Task: estimate the rev-vdW-DF2 result for the band of the bend of OH bonded to Si (the higher in wavenumber of 2 such; one mode per cell) at the reacting site after the step Ge-O-H* + Hf(NMe2)4 → Ge-O-Hf(NMe2)3* + HNMe2 (earlier: GeCl4 binds at O-H and loses Cl as HCl, then H2O replaces the grafted group's Cl with OH, releasing HCl (three times)) on hydroxylated α-cristobalite SiO<sub>2</sub>(101) (single silanols, 4.9 OH/nm²) (1.6 nm² cell) (remark: such values missed their lab check in r2SCAN+rVV10; the product may have lower forms).
Answer: harmonic frequency ω 1099 1/cm

Q: What does LAK on r2SCAN geometries give for an O atom (bonded to 2 Ga and 2 Zn; to 2 Ga and 1 Zn without the defect; 2.41 Å from the defect) at an O vacancy with one H 2.5 Å away (charge -1; as H on metal; the missing O was bonded to 1 Ga and 3 Zn; the metals nearest to the vacant site are Ga at 1.6 Å, Zn at 1.6 Å, Zn at 1.7 Å, Zn at 2.5 Å and Ga at 3.2 Å) in amorphous ternary oxide containing gallium and zinc in a mole ratio of 1 to 5 (remark: such values missed their lab check; a learned potential made the glass; metals trap two of the electrons, and in HSE06 such forms are almost never as stable as charge +1)?
A: The ¹⁷O C_Q is -3.25 MHz.

Task: estimate the LDA on rescaled PBEsol geometries result for the step along [1-210] (that of faces tilted towards (10-10)) on the (10-11) surface of Co in P63/mmc (unreconstructed, terrace ending in a close pair of planes, one layer high, from the vicinal (40-43) surface with terraces 17.0 Å wide, second lowest-energy edge termination in PBEsol, whose least coordinated atom is Co with 6 neighbours) (remark: the same calculation in r2SCAN+rVV10 missed its lab check; depends on the convention for the terraces' area, here their perpendicular projection).
Answer: energy to form one repeat length of step edge 547 meV and formation energy per unit length of step edge 225.1 meV/Å

Task: estimate the LAK on r2SCAN geometries result for a Ga atom (bonded to 5 O; 2.77 Å from the defect) at an O vacancy (charge 0; the missing O was bonded to 3 Ga; nearest metals Ga at 1.5 Å, Ga at 1.6 Å, Ga at 2.8 Å, Ga at 3.1 Å and Ga at 3.7 Å) in amorphous ternary oxide containing gallium and zinc in a mole ratio of 5 to 1 (remark: such values missed their lab check; a learned potential made the glass).
Answer: C_Q(⁷¹Ga) -32.4 MHz

Q: What does r2SCAN+rVV10 give for a surface Ti atom (bonded to 8 Si, and to Si and Br of the adsorbate; level with the adsorbate-free surface's top heavy atom; one of 2 alike) beside reacted SiBr4 (split into Br2Si (on Si and Ti) and 2 × Br (on Ti)) on bare C54-TiSi2(001) (coverage 0.64 per nm²) (remark: the thin slab distorts; the surface is metastable, as it has a lower form; other products may be lower)?
A: The shortest Ti–Si bond length is 2.53 Å, the max. Ti-Si bond distance is 3.00 Å, the Ti–Si bond length to the adsorbate is 2.79 Å and the Ti–Br bond length to the adsorbate is 2.85 Å.

Q: What does harmonic transition-state theory on RPBE//rev-vdW-DF2 give for iodine transfer from adsorbed SiFI to the Si-terminated HfSi(210) surface (b < c < a setting) to form adsorbed SiF?
A: The log10 of the forward rate constant in s⁻¹ at 200 °C is 7.2, the log10 of the forward rate constant in s⁻¹ at 300 °C is 8.2, the log10 of the forward rate constant in s⁻¹ at 400 °C is 8.9 and the log₁₀(k_−1/s⁻¹), reverse step, per site with θ = 1 for each reacting adsorbate, T = 300 °C is 8.8.

Q: What does r2SCAN meta-GGA give for vacancy-mediated migration of Bi in hexagonal tantalum disilicide (TaSi<sub>2</sub>) in P6<sub>2</sub>22 (on Si's site, paired with a vacancy of Si) (remark: not checked against measurements; activation energies built on it missed their lab check)?
A: The E<sub>m</sub> along [001] is 1.48 eV, the upper-bound activation energy for migration in three dimensions is 1.55 eV and the energy of the highest solute–vacancy exchange transition state above the lowest-energy solute–vacancy pair is 0.63 eV.

Task: estimate the r2SCAN+rVV10 result for monolayer α-In<sub>2</sub>Se<sub>3</sub>-type Ga<sub>2</sub>Se<sub>2</sub>Te whose planes run Se, Ga, Se, Ga, Te from the bottom (the polar form is the one with its fourfold metal below, in the reversed form with its fourfold metal above, on the polar form's lattice) (remark: not checked against measurements; the gap closes away from the polar form, so it's sensitive to the k-mesh).
Answer: energy measured from that of the polar configuration 22.90 meV per 5-atom cell

Q: What does PBEsol ΔSCF on r2SCAN+rVV10 geometries give for an O atom (bonded to C and Hf, and to Ru of the surface; one of 2 alike) of intact adsorbed Hf(OtBu)4 on O(2×2)/Ru(0001) surface with hcp-site O at 1/4 ML coverage (coverage 0.57 per nm²) (remark: not checked against measurements; a bond of the surface opens)?
A: The core-level O 1s binding-energy shift (relative to O bonded to C and Hf in gaseous Hf(OtBu)4, after adding the adsorbate-free surface's work function) is -0.58 eV.

Task: estimate the r2SCAN+rVV10 result for the band of the antisymmetric deformation of CH3 bonded to Si (6 modes per cell) at the reacting site after the step O-H* + SiMe3(NMe2) → O-SiMe3* + HNMe2 on (0001) face of beta-Si<sub>3</sub>N<sub>4</sub> carrying 6.0 OH sites and 6.0 NH sites per nm² (1.5 nm² cell) (remark: not checked against measurements; the product may have lower forms).
Answer: per-cell infrared absorption intensity for light polarized normal to the surface 12 km/mol

Task: estimate the HSE06-D3(BJ)//r2SCAN+rVV10 result for the reaction CoCp(CO)2 → Co(C5H5)(CO)* + CO (neutral ligand's displacement) on hydroxylated monoclinic HfO<sub>2</sub>(-111) with 2.3 terminal and 2.3 bridging OH/nm² (1.31 nm² cell) (remark: not checked against measurements; a spin crossing wasn't calculated; its electronic state is in doubt; the barrier may be largely the molecule's release from another site).
Answer: activation energy with respect to the adsorbed reactant 1.29 eV, E<sub>TS</sub> relative to separated reactants 0.23 eV and reverse barrier height with respect to the products in their adsorbed state 0.26 eV

Q: What does rev-vdW-DF2 give for an ordered monolayer of the phosphonic acid C7H9O3P (R-PO(OH)2 → RPO3H* + ½ H2, R = benzyl) on clean Ag(111) (3.97 molecules per nm², 2 per cell) (remark: this kind of calculation missed its lab check; such tilts were far too large)?
A: The average tail tilt angle from the surface normal is 45 deg.